Calculated properties

Task: estimate the HSE06 result for a Si dangling bond (backed by three Si, a centre of the Pb family) near the interface of SiO2 on Si0.75Ge0.25(110) coherently strained to Si (0.7 Å into the Si0.75Ge0.25 from interface 2, total charge -1, reaction: Si-H + H in a bond of the channel → bare Si + H2) (remark: one path at one site in one model; the bonds that change differ from those named; this method missed its lab check).
Answer: reaction energy -0.14 eV

Task: estimate the ωB97M-V//ωB97X-D3(BJ) result for gaseous NbCl4(NHtBu) (name: (tert-butylamido)tetrachloroniobium) (remark: not checked against measurements).
Answer: ionization energy without geometry relaxation 9.93 eV, electron affinity at the fixed neutral geometry 2.45 eV, adiabatic electron affinity E_ea 2.98 eV and anion vertical electron detachment energy (VEDE) 3.27 eV

Task: estimate the optB88-vdW//rev-vdW-DF2 result for SiH2I on CH2CHCH2-covered, Si-terminated NiSi2(111) (CH2CHCH2 coverage 5.2 nm⁻²) (A = 1.15 nm²) (remark: the same calculation in rev-vdW-DF2 missed its lab check on clean surfaces; the surface itself rearranges; the layer has a lower arrangement that the search missed; the search may have missed a lower arrangement of the layer).
Answer: formation energy (gas-phase references: SiH4, HI, H2) -1.09 eV and weakening of adsorption relative to the clean surface (positive if weaker) 0.54 eV

Task: estimate the HISS result for F on N's site with added H near the interface of Al2O3 on GaN(0001) (6.2 Å into the GaN from its (0001) gallium-face interface with Al2O3 (interface 1)) (remark: one site in one model; the same calculation in HSE06 missed its lab check).
Answer: thermodynamic charge-state transition energy (+3/+1) from the valence band top of GaN 1.69 eV

Task: estimate the TASK result for O added to a Si dangling bond backed by two C and one N, near the interface between nitrided SiO2 and the (11-20) face of 4H-SiC (0.7 Å from interface 2, 4H-SiC side) (remark: one site in one model; one charge is only metastable; a lower structure may be missing; the passivant also bonds to other atoms; the same calculation in HSE06 missed its lab check).
Answer: +1/0 CTL referenced to the 4H-SiC VBM -1.57 eV

Q: What does binary-encounter-Bethe (BEB) theory on Hartree-Fock orbitals with an ωB97M-V threshold give for gaseous Ge(OH) (name: hydroxogermanium) (remark: this method missed its lab check)?
A: The peak electron-impact TICS is 5.60 Å².

Q: What does r2SCAN give for the Be-vacancy pair (Be_Mg–V_Mg) in magnesium oxide [Fm-3m] (in the lowest-energy configuration along its migration path) (remark: a rival form or path lies close; not checked against measurements)?
A: The relaxation volume in charge state -2 with the Fermi level at the valence band maximum is 1.7 Å³ and the relaxation volume in charge state -2 with the Fermi level at the conduction band minimum is -17.9 Å³.

Q: What does DD-RSH-CAM give for a Mn interstitial (Mn_i) in β-molybdenum disilicide (remark: a lower state may be missing; a charge may not be stable; a further charge may be stable; this method missed its lab check)?
A: The maximum stable charge state, q_max is 1 e and the lowest stable charge state is -1 e.

Q: What does PBEsol give for the band of the antisymmetric C-H stretch of CH3 bonded to N (mixed with the symmetric C-H stretch of CH3 bonded to C; antisymmetric C-H stretch of CH2 bonded to C and N; the lower in wavenumber of 2 such; one mode per cell) at the reacting site after the step (O)2Hf(NEtMe)2* + H2O → (O)2Hf(NEtMe)(OH)* + HNEtMe (earlier: Hf(NEtMe)4 binds at O-H and loses NEtMe as HNEtMe, then the grafted group loses NEtMe as HNEtMe to another O-H) on a-SiO2 (4.1 OH/nm²) (simulation cell of 1.5 nm²) (remark: not checked against measurements; one small patch, and a learned potential made the glass; the product may have lower forms)?
A: The IR intensity per cell from the dynamic dipole normal to the surface is 5.6 km/mol.

Task: estimate the collision-limit rate theory on PW6B95-D3(BJ)//ωB97X-D3(BJ) result for the gas-phase formation of TiH3Br and HBr from TiH2Br2 and H2 by protonolysis (remark: the same calculation in ωB97M-V missed its lab check on rates; no saddle was found, and the real rate may be far lower).
Answer: log10 of the upper-bound bimolecular rate constant in cm³/(molecule·s) at 100 °C (high-pressure limit) -36.4, log10 of the upper-bound bimolecular rate constant in cm³/(molecule·s) at 200 °C (high-pressure limit) -30.4, log10 of the upper-bound bimolecular rate constant in cm³/(molecule·s) at 300 °C (high-pressure limit) -26.5 and log10 of the upper-bound bimolecular rate constant in cm³/(molecule·s) at 400 °C (high-pressure limit) -23.8

Q: What does r2SCAN on r2SCAN+rVV10 geometries give for an O atom (bonded to C, and to Mo of the surface; one of 2 alike) of intact adsorbed dicobalt hexacarbonyl tert-butylacetylene on clean (110) surface of molybdenum (0.65 nm⁻² coverage) (remark: partly dissociated, with a bond stretched by over 18%)?
A: The Q_Bader of O (ground state) is -1.15 e, the net Bader charge of the core-ionized oxygen atom, core-hole charge included is -0.76 e, the adsorbate Bader electron gain in the core-hole state (overstates charge transfer) is 0.86 and the spread of the O 1s initial-state shifts across like atoms (highest minus lowest) is 0.11 eV.

Task: estimate the HSE06 result for the Si-C pair (Si_C–C_i) in 4H-silicon carbide [P63mc] (minimum-energy configuration at every charge state) (remark: not checked against measurements).
Answer: change in defect formation energy at -1.5% volumetric strain under hydrostatic deformation, charge state 0 512 meV, change in defect formation energy at +1.5% volumetric strain under hydrostatic deformation, charge state 0 -499 meV, formation energy at -2% (001) biaxial strain relative to the unstrained crystal, q = 0 1697 meV, formation energy at +2% (001) biaxial strain relative to the unstrained crystal, q = 0 -1624 meV, strain-induced shift in formation energy for the lowest-energy defect orientation, uniaxial stress along [100], -1% strain, q = 0 183 meV and strain-induced shift in formation energy for the lowest-energy defect orientation, uniaxial stress along [100], +1% strain, q = 0 -405 meV

Task: estimate the PBEsol ΔSCF on r2SCAN+rVV10 geometries result for a C atom (bonded to N and 3 C; C-N 1.50 Å, C-C 1.52 to 1.53 Å) of intact adsorbed Mo(NtBu)2(NMe2)2 on clean (0001) surface of ruthenium (0.63 nm⁻² coverage) (remark: its lab check passed, but had no case like this; partly dissociated, with a bond stretched by over 18%).
Answer: C 1s BE (vs. E_F, one-point calibration to experiment) 285.69 eV

Task: estimate the optB88-vdW//rev-vdW-DF2 result for the reaction CH3CCHC* → CH2CCHC* + H* on Si-terminated HfSi(210) (axes b < c < a) (remark: not checked against measurements).
Answer: energy of reaction with all species adsorbed separately 0.35 eV

Q: What does HSE06 give for Mn incorporated on the Zr sublattice (Mn_Zr) in monoclinic zirconium dioxide (charge -1, spin 2, about C1 symmetry, nucleus: O with 3 Zr at 2.09 to 2.19 Å and 1 Mn at 2.28 Å, 2.28 Å from the atom with the most spin)?
A: The isotropic hyperfine parameter a for ¹⁷O is -10.7 MHz, the A_dip(¹⁷O) (A∥ = A_iso + 2A_dip) is -1.80 MHz, the e²qQ/h for ¹⁷O is -0.91 MHz, the electric field gradient asymmetry parameter is 0.20, the spin-up minus spin-down electron count in the atom's Voronoi cell is 0.046 electrons and the s-orbital spin population in the atom's PAW sphere is 0.005 electrons.

Q: What does PBEsol on r2SCAN geometries give for Be migration by the vacancy mechanism in CoSi2 [Fm-3m] (on Si's site, paired with a vacancy of Si) (remark: not checked against measurements; an upper bound; activation energies built on it missed their lab check)?
A: The migration barrier in all three dimensions is 1.53 eV and the highest saddle-point energy for solute jumps, relative to the most stable solute–vacancy pair is 0.94 eV.

Task: estimate the r2SCAN result for the 15 O atoms (those within 4 Å of the defect) at an O vacancy holding two H (charge 0; as two H on metals; the missing O was bonded to 2 In and 2 Ga; nearest metals Ga at 1.8 Å, In at 2.3 Å, Ga at 2.5 Å, In at 2.6 Å and Ga at 3.5 Å) in amorphous In-Ga oxide (In:Ga = 3:1) (remark: not checked against measurements; a learned potential made the glass).
Answer: mean initial-state ΔE_B(O 1s) relative to the same atoms with no defect 0.01 eV

Task: estimate the r2SCAN on HSE06 geometries result for the F-N pair (F_O–N_O) in HZO [Pc] (polar orthorhombic phase, Hf and Zr in alternate (001) planes, charge -1, spin 1/2, on the O site with 1 Hf and 2 Zr at a mean 2.11 Å and the O site with 2 Hf and 2 Zr at a mean 2.19 Å, about C1 symmetry, nucleus: Zr with 6 O at 2.11 to 2.41 Å and 1 F at 2.17 Å, with the most spin) (remark: hardly checked against measurements for such a metal; the orbital term is left out, and may be large; the isotropic part lacks core polarization; in a test radical the isotropic part was over 25% off the all-electron value).
Answer: axial hyperfine parameter b of ⁹¹Zr (defined by A∥ = a + 2b) -10.5 MHz

Task: estimate the HSE06 result for Ta incorporated on the In sublattice (Ta_In) in zinc-blende indium phosphide [F-43m] (μ_tot(q = +1) = 1 μB, μ_tot(q = 0) = 2 μB) (remark: such barriers missed their lab check, and real ones can be far lower).
Answer: classical electron trapping barrier from configuration-coordinate potential energy curves, defect charge +1 before capture 0.17 eV, Marcus activation energy for electron capture by the defect in charge state +1 0.17 eV and Marcus barrier height for hole trapping at the defect with charge 0 1.35 eV

Q: What does G₀W₀@r2SCAN + r2SCAN relaxation energies give for Nb incorporated on the Li sublattice (Nb_Li) in ferroelectric lithium tantalate (remark: less sure for a partly filled d or f shell; an unsure finite-size correction; the host's gap is unsure; not converged with the cell's size; not checked against measurements)?
A: The transition level (+3/+4) above E_v is 4.00 eV.

Task: estimate the PBEsol result for interstitial F at the coincidence interface of Si-terminated CoSi2(111) with Ru(0001) (one solute atom per 0.86 nm², matched at 7:13 surface cells, rotated by 5.2°, Ru strained by 2% and 2%) (remark: the same calculation in r2SCAN missed its lab check; an idealized interface, with no sites tried inside the Ru; the conductor would break within itself first).
Answer: solute-induced change in the work of separation per solute atom in the Rice-Wang model, solute on the CoSi2 side after fracture (negative = embrittling) -2.72 eV

Q: What does PBEsol give for La-substituted polar orthorhombic Hf0.25Zr0.75O2 with La on 6.25% of cation sites and 1.56% of the O sites vacant to compensate it (0 GPa, Zr23Hf7La2O63 quasirandom supercell, single configuration) (remark: not checked against measurements)?
A: The unit-cell dimension a is 5.279 Å, the lattice constant b is 5.068 Å and the lattice constant c is 5.109 Å.

Task: estimate the HSE06-D3(BJ)//r2SCAN+rVV10 result for the etch step (*N)(*O)2Si(NH2) + HF(g) + H2O(g) → (*O)2SiF(NH2) + *NH + H2O(g) (HF breaking the Si-N back bond, with H2O as the proton's relay) on amorphous Si2N2O surface with 1.7 NH2/nm², 3.4 OH/nm² and 3.4 NH/nm² (Si site with initial bond lengths Si-O 1.63, 1.64 Å and Si-N 1.71, 1.72 Å, breaking the 1.72 Å bond, 1.18 nm² cell) (remark: its edge-sharing tetrahedra may be unusually reactive; one patch of a glass that a learned potential made; one site of one small amorphous model; the surface is metastable, as it has a lower form).
Answer: calculated gap between the highest occupied and lowest unoccupied levels of the thin slab, surface states included, after the step and loss of any gaseous product 5.21 eV, highest occupied energy level of the slab relative to vacuum after the reaction step and removal of any gaseous product -6.21 eV and E_LUMO of the reacted slab (E_vac = 0, any gas product removed) -1.00 eV

Q: What does DD-r2SCAN give for the In-Nb pair (In_Sn–Nb_Sn) in rutile tin dioxide [P42/mnm] (minimum-energy configuration at every charge state) (remark: not checked against measurements)?
A: The relaxation volume in charge state +1 with the Fermi level at the valence band maximum is 3.3 Å³ and the relaxation volume in charge state +1 with the Fermi level at the conduction band minimum is 11.9 Å³.

Task: estimate the RPBE + harmonic transition-state theory on rescaled r2SCAN geometries and vibrations result for S_i migration in tantalum [P42/mnm] (along the [001] axis of most rapid transport, exposed to H2S and H2 at 1 bar each, treated as a dilute solid solution with no compound precipitation) (remark: not checked against measurements).
Answer: log10 permeability in atoms/(m·s) at 100 °C 6.1, log10 permeability in atoms/(m·s) at 400 °C 11.9 and log10 permeability in atoms/(m·s) at 800 °C 14.7

Q: What does optB88-vdW//rev-vdW-DF2 give for Al(Me-amd)I2* on mixed Al/Ni-terminated NiAl(110) (Me-amd: N,N'-dimethylacetamidinate) (remark: the same calculation in rev-vdW-DF2 missed its lab check on binding energies; some starts fell apart, so it may be short-lived)?
A: The ΔG_ads (harmonic approximation, 200 °C, 10 Pa) is -0.18 eV and the ΔG_ads (harmonic approximation, 300 °C, 10 Pa) is 0.16 eV.

Q: What does ωB97M-V//r2SCAN+rVV10 give for Si2Cl6 adsorbed on hydroxylated wurtzite ZnO(0001) with 5.6 bridging OH per nm² (not dissociated, surface concentration 0.92E14 cm-2) (remark: not checked against measurements; the slab has an unscreened polarization field; at best metastable, as a reacted form is lower in r2SCAN+rVV10; a bond of the surface opens)?
A: The binding energy to the surface (negative if bound) is -2.21 eV.

Q: What does r2SCAN with half a core hole give for an O atom (neighbours Zn at 1.96 Å (which has 4 O), In at 2.16 Å (5 O), In at 2.31 Å (5 O), In at 2.38 Å (6 O); 2.37 Å from the defect) at an O vacancy (charge +2; the missing O was bonded to 4 In; nearest metals In at 2.0 Å, In at 2.1 Å, In at 2.3 Å, In at 2.6 Å and In at 3.4 Å) in a-In-Zn-O (cation ratio In:Zn = 2:1) (broadening = 1 eV, energy calibrated to expt. ZnO peak) (remark: not checked against measurements; a learned potential made the glass)?
A: The cross section at the 1st of 4 maxima in the O K-edge NEXAFS spectrum is 1.02 Mb, the X-ray absorption cross-section σ at the 2nd of 4 O K-edge peaks is 1.01 Mb, the photoabsorption cross-section σ at the 3rd of 4 O K-edge peaks is 0.81 Mb and the O K-edge XAS peak cross-section (peak 4 of 4) is 0.45 Mb.

Task: estimate the HSE06 on r2SCAN geometries result for an In atom (bonded to 5 O at 2.06 to 2.23 Å) in amorphous mixed oxide of indium, gallium and zinc in the atomic proportions 2:1:2 (quenched sample no. 5, free of defects) (remark: such values missed their lab check, which had only other elements; a learned potential made the glass).
Answer: indium-115 quadrupolar coupling C_Q 289 MHz

Task: estimate the HSE06 (partly with r2SCAN force constants) + T-matrix and Boltzmann transport result for Ge on As's site in zinc-blende AlAs [F-43m] (charge +1, 2 unpaired electrons, no free-carrier scattering, 1e20 defects/cm³) (remark: the same calculation in r2SCAN missed its lab check on dopants that give free carriers; the defect's scattering is probably a little low; leaves out scattering by the defect's spin or reorientation; rough, as its electronic state depends on the k-points).
Answer: κ_ph at T = 200 K 42.5 W/(m·K), κ_ph at T = 400 K 26.0 W/(m·K) and κ_ph at T = 600 K 19.4 W/(m·K)

Task: estimate the harmonic transition-state theory on rev-vdW-DF2 result for the CH3NCH–H bond-breaking step CH3NCH2* → CH3NCH* + H* on Al-terminated D023-ZrAl3(110) (remark: this method missed its lab check on barriers).
Answer: 200 °C forward rate constant, log10(k/s⁻¹) 7.5, 300 °C forward rate constant, log10(k/s⁻¹) 8.5, 400 °C forward rate constant, log10(k/s⁻¹) 9.2, log10 of the reverse rate constant in s⁻¹ at 300 °C, per site at unit coverages 5.3 and log10 of the probability of reaction per surface impingement from the gas at 300 °C 0.0

Q: What does r2SCAN give for an O atom (bonded to 1 Ga and 2 Zn; 3.72 Å from the defect) at interstitial H (charge +1; as a hydroxyl; nearest metals Zn at 2.3 Å, Ga at 2.3 Å, Zn at 2.4 Å, Ga at 2.6 Å and Ga at 2.6 Å) in a-Ga-Zn-O (cation ratio Ga:Zn = 1:1) (remark: such values missed their lab check; a learned potential made the glass)?
A: The C_Q(¹⁷O) is 5.36 MHz and the quadrupolar asymmetry parameter η_Q is 0.12.